Computed values

1. In3Ga2Te5 (C2/m), Fe substituting for Ga, 1 in 6: MACE-MPA-0 (machine-learned potential) substitutional energy 1.1 eV
2. InLaNi₂ (P6₃/mmc, hexagonal): PET-OMat-S (machine-learned potential) (remark: without LO-TO splitting) maximum zone-center phonon frequency (no LO-TO splitting) 204 cm⁻¹
3. Al₃Nb₂Pt (R3̄m, rhombohedral): DFT-HSE06 V/N 16 Å3/atom
4. In₃N₇Sc₄ (R3, rhombohedral), C_N center (site 2 of 3), sublattice concentration 1/14: DFT-r2SCAN a-axis length 8.564 Å, unit cell dimension c 7.940 Å, mean dopant-site bond length (CN = 6) 2.298 Å, change in average atomic volume 0.896 %
5. Ti4InC2P (P-6m2), Mg substituting for Ti (site 2 of 2), 1 in 16: SevenNet-0 (machine-learned potential) substitutional energy 2.0 eV
6. Ag₅Se₄Sr (Immm, orthorhombic): DFT-PBEsol density of states N(E) averaged over approximately EF ± 0.2 eV 0.438 states/eV per atom, GH 13.85 GPa, Young's modulus E in the Hill approximation 38.64 GPa, Poisson's ratio νH in the Hill approximation 0.395, longitudinal sound velocity vl (polycrystalline) 3.427 km s⁻¹, S-wave velocity of the polycrystalline material 1.427 km s⁻¹
7. BaPt₄Si₄ (100) surface (I4/m, tetragonal), 12.7 Å thick: DFT-PBEsol vacuum work function 4.3 eV
8. CuMg₅ (101̄0) surface (P6̄2m, hexagonal), 9.2 Å thick: TM density of states N(E) averaged over approximately EF ± 0.2 eV 0.436 states/eV per atom
9. AlGa₂P₂Sb (010) surface (Cm, monoclinic), 4.0 Å thick: DFT-PBEsol computed minimum direct band gap 1.665 eV
10. Co₂FePt, slab model of the (100) surface, roughly 7 angstroms thick: DFT-PBEsol magnetic moment 1.7 μB/atom
11. CdHg₂MgTe₄ (P4̄2m, tetragonal), In_Cd center, sublattice concentration 1/4: PET-OMat-S (machine-learned potential) substitutional energy 0.3 eV
12. Ta3Mo4 (I4/mmm): PET-MAD-S 1.6 (machine-learned potential) incompressibility 186 GPa
13. Cu2HfSe3 (P21/m): rVV10 (remark: doubtful) hole effective mass (harmonic mean over directions) 0.728 m0
14. Ti4TaRu3Al2 (P4mm), neutral Ti vacancy (site 4 of 4), 40-atom cell, from the pure elements: PET-OMAD-S (machine-learned potential) ΔEf 1.4 eV
15. GaInTe₂ (P3m1, trigonal), Tl_In center (site 1 of 4), doped with 8.33% thallium: B1WC computed largest spacing between adjacent energy levels near the Fermi level 0.916 eV, computed energy gap between occupied and unoccupied states 0.916 eV
16. CaGe₂Pd₄ (001) surface (P4₂/mnm, tetragonal), 3.9 Å thick: DFT-r2SCAN vacuum work function 4.3 eV
17. C₅CrMo₂NNb₃ (Cm, monoclinic): DFT-PBEsol (remark: not the ground state; doubtful) E_mix (ref. Nb₃Mo₂CrN₆ and Nb₃Mo₂CrC₆, both C2/m) -11.76 meV per atom
18. Al₁₃Cr₄Si₄ (I4̄m2, tetragonal): DFT-PBEsol a-axis length 7.654 Å, unit cell dimension c 10.82 Å
19. potassium lanthanum sulfide (KLaS₂) (R3̄m, rhombohedral), (112̄0)-oriented surface, 12.7 Å thick: mBEEF electron affinity (EA) 1.9 eV
20. Ba₃Hf₂O₇ (I4/mmm, tetragonal), Sc_Hf center, sublattice concentration 1/4: PBEsol+U highest spin moment of any atom 0.167 Bohr magnetons
21. Ga₂GeTe (110) surface (I4̄2d, tetragonal), 12.6 Å thick: r2SCAN+rVV10 computed E_gap 0.8 eV
22. Fe₃Ir₆Ni₅ (Amm2, orthorhombic): PET-OMat-S (machine-learned potential) V/N 13 Å3/atom
23. Y3NiSn5 (P-62m), (10-10) surface, 19.9 Å film: DFT-HSE06 vacuum work function 3.3 eV
24. MoP2 (Cmc21), (100) surface, 6.2 Å film: MS-PBEl vacuum work function 4.3 eV
25. CoPtSe₄, neutral Se_Co center in a sheet, 36-atom cell, chemical potentials of the pure elements: DFT-r2SCAN ΔEf 1.2 eV
26. strontium pyroniobate (Sr₂Nb₂O₇) (C2/m, monoclinic), (110)-oriented surface, 5.6 Å thick: SevenNet-0 (machine-learned potential) specific surface energy 0.5 J m⁻²
27. CuLaPdSn₂ (Cmme, orthorhombic), Pt_Pd center, sublattice concentration 1/6: DFT-r2SCAN a-axis length 6.382 Å, cell length b 6.403 Å, unit cell dimension c 10.85 Å, mean dopant-site bond length (CN = 5) 2.686 Å, change in average atomic volume 0.013 %
28. CuNi₄Zr (F4̄3m, cubic), neutral Zr_Cu center, 24-atom cell, chemical potentials of the pure elements: AM05 (remark: doubtful: it includes the strain energy of another functional's geometry) ΔEf -0.7 eV
29. BrINbSe₂ (P1̄, triclinic), S_I center, sublattice concentration 1/6: r2SCAN+D3(BJ) substitutional energy 0.9 eV
30. Au2Cu3InSn6 (Cm), neutral Sn vacancy (next to 4 Cu), 36-atom cell: HSEsol density of states N(E) averaged over approximately EF ± 0.4 eV 0.333 states/eV per atom
31. luzonite AsCu₃S₄, Te_As center, sublattice concentration 1/5: DFT-PBEsol density of states N(E) averaged over approximately EF ± 0.4 eV 0.341 states/eV per atom
32. SrMn2Sb2 (P-3m1), Sn substituting for Sb, 1 in 12: TM (remark: doubtful) net magnetic moment of the simulation cell (spin only) 0.190 Bohr magnetons, highest spin moment of any atom 4.042 Bohr magnetons